Simulation summary

At the HSE06 + one-dimensional multiphonon theory level, the vacancy–F complex (Vac_{Si}–F_{C}) in 4H-CSi (on the hexagonal site of Si and the quasi-cubic site of C, magnetic moment 2 μB at charge +1 and 1 μB at charge 0, metastable configuration at charge 0) (remark: the carrier changes its orbital on the way; other routes probably dominate; such values missed their lab check badly, and real capture can be far faster) shows a σ_p (direct multiphonon, 300 K, q = 0) of 2.1e-23 cm², a σ_p (direct multiphonon, 150 K, q = 0) of 1.4e-23 cm², a σ_p (direct multiphonon, 450 K, q = 0) of 5.6e-23 cm², a hole capture coefficient C_p at 300 K by direct multiphonon capture, initial charge state 0 of 1.9e-16 cm³/s and an E_a(σ_p) near 300 K, q = 0 before capture of 0.04 eV.

At the HSE06 + one-dimensional multiphonon theory level, Co at the B position (Co_{B}) in c-AsB (spin magnetic moments of 2 and 3 μB in charge states 0 and -1, respectively) (remark: from an extrapolated curve; other routes probably dominate; such values missed their lab check badly, and real capture can be far faster) shows a σ_p (direct multiphonon, 300 K, q = -1) of 3.7e-16 cm², a σ_p (direct multiphonon, 150 K, q = -1) of 5e-17 cm², a σ_p (direct multiphonon, 450 K, q = -1) of 1.5e-15 cm², a hole capture coefficient C_p at 300 K by direct multiphonon capture, initial charge state -1 of 6.3e-09 cm³/s and an E_a(σ_p) near 300 K, q = -1 before capture of 0.09 eV.

According to HSE06 + one-dimensional multiphonon theory, Os on Si's site in β-Si3N4 (P63/m) (net spin 1 μB at charge -1 and 0 μB at charge -2, in a metastable form at charge -2) (remark: one charge is never the lowest (negative U); a lower electronic state was found; depends on where the coupling is taken; such values missed their lab check badly, and real capture can be far faster) has an electron-capture cross section of the -1 charge state at 300 K, direct multiphonon process of 3.1e-18 cm², an electron-capture cross section of the -1 charge state at 150 K, direct multiphonon process of 3.6e-19 cm², an electron-capture cross section of the -1 charge state at 450 K, direct multiphonon process of 9.3e-18 cm², a C_n (300 K, direct multiphonon capture, defect charge q = -1 before capture) of 4.3e-11 cm³/s and an activation energy of the electron capture cross-section near 300 K, charge state -1 of 0.07 eV.

At the r2SCAN + one-dimensional multiphonon theory with HSE06 coupling level, Sn at the Si position (Sn_{Si}) in N2OSi2 (#36) (spin magnetic moments of 1 and 0 μB in charge states -1 and -2, respectively) (remark: one charge is never the lowest (negative U); one vibration describes it poorly; such values missed their lab check badly, and real capture can be far faster) shows an electron-capture cross section of the -1 charge state at 300 K, direct multiphonon process of 8.1e-18 cm².

At the HSE06 + one-dimensional multiphonon theory level, Mg at the Ga position (Mg_{Ga}) in monoclinic Ga2O3 (6-coordinate Ga site, mean Ga–O bond length 2.00 Å, spin-only moments 1 μB (charge 0) and 0 μB (charge -1)) (remark: the carrier changes its orbital on the way; the host also self-traps holes; this level is far from its measurements; from an extrapolated curve; near or past the s-wave limit, so it only shows fast capture; such values missed their lab check badly, and real capture can be far faster) shows a σ_p (direct multiphonon, 300 K, q = -1) of 1.1e-12 cm², a σ_p (direct multiphonon, 150 K, q = -1) of 2.1e-12 cm², a σ_p (direct multiphonon, 450 K, q = -1) of 6.9e-13 cm², a hole capture coefficient C_p at 300 K by direct multiphonon capture, initial charge state -1 of 6.4e-06 cm³/s and an E_a(σ_p) near 300 K, q = -1 before capture of -0.03 eV.

According to r2SCAN + one-dimensional multiphonon theory with HSE06 coupling, Mn at the Hf position (Mn_{Hf}) in HfO4Zr (#7) (spin magnetic moments of 3 and 4 μB in charge states 0 and -1, respectively) (remark: from an extrapolated curve; such values missed their lab check badly, and real capture can be far faster) has an electron-capture cross section of the 0 charge state at 300 K, direct multiphonon process of 7.3e-20 cm².

According to HSE06 + one-dimensional multiphonon theory, interstitial C in monoclinic HfO2 (P21/c) (net spin 0 μB at charge 0 and 1 μB at charge -1, in a metastable form at charge 0) (remark: one charge is never the lowest (negative U); the host also self-traps holes; from an extrapolated curve; other routes probably dominate; depends on where the coupling is taken; such values missed their lab check badly, and real capture can be far faster) has a σ_p (direct multiphonon, 300 K, q = -1) of 2.2e-22 cm², a σ_p (direct multiphonon, 150 K, q = -1) of 1.6e-23 cm², a σ_p (direct multiphonon, 450 K, q = -1) of 4e-21 cm², a hole capture coefficient C_p at 300 K by direct multiphonon capture, initial charge state -1 of 1.5e-15 cm³/s and an E_a(σ_p) near 300 K, q = -1 before capture of 0.16 eV.

At the HISS + one-dimensional multiphonon theory with HSE06 coupling level, Os at the Al position (Os_{Al}) in corundum (Al2O3) (spin magnetic moments of 3 and 2 μB in charge states +2 and +1, respectively) (remark: depends on where the coupling is taken; such values missed their lab check badly, and real capture can be far faster) shows a σ_p (direct multiphonon, 300 K, q = +1) of 4.1e-23 cm².

According to DD-r2SCAN + one-dimensional multiphonon theory with HSE06 coupling, the H–Ga complex (H_{i}–Ga_{Si}) in quartz (O2Si) (#154) (spin magnetic moments of 1 and 0 μB in charge states +1 and 0, respectively) (remark: from an extrapolated curve; such values missed their lab check badly, and real capture can be far faster) has a σ_p (direct multiphonon, 300 K, q = 0) of 8.3e-15 cm².

According to HSE06 + one-dimensional multiphonon theory, the H–Pd complex (H_{i}–Pd_{Si}) in c-Si (spin magnetic moments of 1 and 0 μB in charge states 0 and -1, respectively) (remark: the spin is unsure; one vibration describes it poorly; such values missed their lab check badly, and real capture can be far faster) has an electron-capture cross section of the 0 charge state at 300 K, direct multiphonon process of 6.3e-17 cm², an electron-capture cross section of the 0 charge state at 150 K, direct multiphonon process of 4e-17 cm², an electron-capture cross section of the 0 charge state at 450 K, direct multiphonon process of 8.9e-17 cm², a C_n (300 K, direct multiphonon capture, defect charge q = 0 before capture) of 1.3e-09 cm³/s and an activation energy of the electron capture cross-section near 300 K, charge state 0 of 0.02 eV.

At the r2SCAN + one-dimensional multiphonon theory with HSE06 coupling level, interstitial N in InGaZnO4 (P2/m) (with its cations ordered, net spin 2 μB at charge +1 and 1 μB at charge 0, in a metastable form at charge +1) (remark: one charge is never the lowest (negative U); other routes probably dominate; such values missed their lab check badly, and real capture can be far faster) shows an electron-capture cross section of the +1 charge state at 300 K, direct multiphonon process of 2.3e-15 cm² and a σ_p (direct multiphonon, 300 K, q = 0) of 7.9e-18 cm².

According to r2SCAN + one-dimensional multiphonon theory with HSE06 coupling, a vacant O site (Vac_{O}) in monoclinic O2Zr (#14) (3-coordinate O site, mean O–Zr bond length 2.09 Å, spin-only moments 0 μB (charge +2) and 1 μB (charge +1)) (remark: from an extrapolated curve; near or past the s-wave limit, so it only shows fast capture; such values missed their lab check badly, and real capture can be far faster) has an electron-capture cross section of the +2 charge state at 300 K, direct multiphonon process of 5e-14 cm².

According to HISS + one-dimensional multiphonon theory with HSE06 coupling, interstitial Ru in wurtzite GaN (P63mc) (net spin 1 μB at charge +1 and 0 μB at charge 0, in a metastable form at charge 0) (remark: one charge is never the lowest (negative U); a lower electronic state was found; the carrier changes its orbital on the way; other routes probably dominate; such values missed their lab check badly, and real capture can be far faster) has an electron-capture cross section of the +1 charge state at 300 K, direct multiphonon process of 5.5e-18 cm².

At the HISS + one-dimensional multiphonon theory with HSE06 coupling level, Ag at the Zn position (Ag_{Zn}) in wurtzite OZn (spin magnetic moments of 1 and 0 μB in charge states 0 and -1, respectively) (remark: from an extrapolated curve; near or past the s-wave limit, so it only shows fast capture; depends on where the coupling is taken; such values missed their lab check badly, and real capture can be far faster) shows a σ_p (direct multiphonon, 300 K, q = -1) of 1.4e-14 cm².

According to DD-r2SCAN + one-dimensional multiphonon theory with HSE06 coupling, Mn at the La position (Mn_{La}) in A-type La2O3 (total magnetic moment 3 μB for q = +1 and 4 μB for q = 0, metastable configuration at q = 0) (remark: one charge is never the lowest (negative U); the host also self-traps holes; from an extrapolated curve; such values missed their lab check badly, and real capture can be far faster) has a σ_p (direct multiphonon, 300 K, q = 0) of 3.6e-16 cm².

According to DD-r2SCAN + one-dimensional multiphonon theory with HSE06 coupling, Cu at the In position (Cu_{In}) in bixbyite In2O3 (#206) (6-coordinate In site, mean In–O bond length 2.18 Å, spin-only moments 3 μB (charge +1) and 2 μB (charge 0)) (remark: the spin is unsure; from an extrapolated curve; other routes probably dominate; such values missed their lab check badly, and real capture can be far faster) has an electron-capture cross section of the +1 charge state at 300 K, direct multiphonon process of 1.1e-21 cm².

According to HSE06 + one-dimensional multiphonon theory, a vacant Si site (Vac_{Si}) in zinc-blende GeSi (chemically ordered alloy, total spin moment of 1 μ_B in the +1 charge state and 0 μ_B in the 0 charge state) (remark: the spin is unsure; a lower electronic state was found; near or past the s-wave limit, so it only shows fast capture; such values missed their lab check badly, and real capture can be far faster) has a σ_p (direct multiphonon, 300 K, q = 0) of 3.1e-14 cm², a σ_p (direct multiphonon, 150 K, q = 0) of 3.1e-14 cm², a σ_p (direct multiphonon, 450 K, q = 0) of 2.7e-14 cm², a hole capture coefficient C_p at 300 K by direct multiphonon capture, initial charge state 0 of 5.4e-07 cm³/s and an E_a(σ_p) near 300 K, q = 0 before capture of -0.01 eV.